According to PBEsol+DMFT, a (001)-oriented film of Bi2Ni3Te2 (~12 Å thick, indexed on the ordered crystal's axes, outermost Bi replaced by P) has a computed energy band gap of 0.00 eV.
According to r²SCAN, CdMg3Se9Zn5 (P31m, trigonal) has a computed energy band gap of 1.96 eV.
According to HSE12s, Cd4SSe3(010) (C2/m, monoclinic) (7.9 Å slab) has a computed energy band gap of 0.95 eV.
At the HISS level, CLa3Sb (P63/mmc, hexagonal) shows a computed energy band gap of 0.00 eV.
According to HSE06, a (110)-oriented film of CuGaNiRh (~8 Å thick, outermost Cu replaced by Au) has a computed energy band gap of 0.00 eV.
According to LDA, Cu2Sb3(10-11) (R-3c, rhombohedral) (8.4 Å slab) has a computed energy band gap of 0.00 eV.
At the r²SCAN+SOC level, CuRhSi2Zr(100) (I-4m2, tetragonal) (3.7 Å slab) shows a computed energy band gap of 0.00 eV.
At the GGA-PBEsol level, CoFeTa4(100) (I422, tetragonal) (9.0 Å slab) shows a computed energy band gap of 0.00 eV.
According to HSEsol, Al5BaPd2 (Immm, orthorhombic) has a computed energy band gap of 0.00 eV.
According to LDA, InAsO4 (I41/amd) has a computed energy band gap of 1.84 eV.
At the r²SCAN level, Ga5NiSc6 (Cmmm, orthorhombic) shows a computed energy band gap of 0.00 eV.
At the MS-PBEl level, Hf3Si (I-4, tetragonal) shows a computed energy band gap of 0.00 eV.
At the r²SCAN+SOC level, Ba4InZn2(10-11) (R-3m, rhombohedral) (4.9 Å slab) shows a computed energy band gap of 0.00 eV.
At the HSE06 level, BiF16Fe2Sb3 (Cm, monoclinic) shows a computed energy band gap of 3.62 eV.
At the HISS level, AlBi2Ga (R3m, rhombohedral) shows a computed energy band gap of 0.00 eV.
At the r²SCAN level, Al3CuPt (P3m1, trigonal) shows a computed energy band gap of 0.00 eV.
According to GGA-PBEsol, BrCl5Cs2Os (I4mm, tetragonal) has a computed energy band gap of 0.00 eV.
At the HSE06 level, AsCdIMg3Se2 (P1, triclinic) shows a computed energy band gap of 2.39 eV.
According to HSE06, AlAu (Pnma, orthorhombic) has a computed energy band gap of 0.00 eV. When AlAu (monoclinic B31, P21/m) is measured, the band gap is 0 eV (metallic, no gap).
According to HSE12, the (110) surface of Nb4Mo (I4/m) (5.1 Å film) has a computed energy band gap of 0.00 eV.
At the r²SCAN+D3(BJ) level, a two-dimensional structure of Pt2SSe3 (P21/m, monoclinic) (layer count 1) shows a computed energy band gap of 1.67 eV.
According to HSE12s, AlGa2Y6(10-10) (P-62m, hexagonal) (13.5 Å slab) has a computed energy band gap of 0.00 eV.
According to GGA-PBEsol, N2Na2Si (C2/m, monoclinic) (remark: doubtful: the gap is so narrow that the bands may be crossed or inverted) has a computed energy band gap of 0.10 eV.
According to HISS, AuNb8(110) (I4/mmm, tetragonal) (20.5 Å slab) has a computed energy band gap of 0.00 eV.
At the HSE12s level, the (11-20) surface of BaTiH4 (R-3m) (3.4 Å film) (remark: doubtful) shows a computed energy band gap of 0.29 eV.
According to HSE06, HfMgO6Y2(010) (P21/c, monoclinic) (11.3 Å slab) has a computed energy band gap of 4.69 eV.
At the HSE06 level, CGe5Si4(11-20) (R3m, rhombohedral) (7.6 Å slab) shows a computed energy band gap of 0.29 eV.
According to GGA-PBEsol, Cu3NiSi2Sr2(11-20) (P3m1, trigonal) (8.1 Å slab) has a computed energy band gap of 0.00 eV.
At the HSE06 level, PdSnZr(010) (Pnma, orthorhombic) (6.8 Å slab) shows a computed energy band gap of 0.00 eV.
At the LDA level, K2Sr2Ge2O7 (P-3) shows a computed energy band gap of 2.93 eV.
According to GGA-PBEsol, Au8Pd2Y (C2/m, monoclinic) has a computed energy band gap of 0.00 eV.
At the HSE06 level, Ga4C3 (C2/m) shows a computed energy band gap of 1.09 eV.